With HSEsol, we obtain for In3AsSb2 (space group P3m1) a calculated Eg of 0.0 eV.
Calculations on hexagonal MoVS₄ (space group P6̄m2, No. 187) (under biaxial strain of +1% in the (0001) plane, other dimensions fixed) with r²SCAN yield a calculated Eg of 0.0 eV.